According to DFT (PBE), ZnMgHg2Cd6Te10 [Pm, No. 6] has a V/N of 35 Å³ per atom.